Q: What does r2SCAN+rVV10 give for In3LaS6 (P2_1/m)?
A: The largest principal value of the r2SCAN BTE lattice thermal conductivity tensor at 300 K is 2.10 W m⁻¹ K⁻¹.

Q: What does r2SCAN+rVV10 give for Al5AgS8 (F-43m)?
A: The largest principal value of the r2SCAN BTE lattice thermal conductivity tensor at 300 K is 3.44 W m⁻¹ K⁻¹.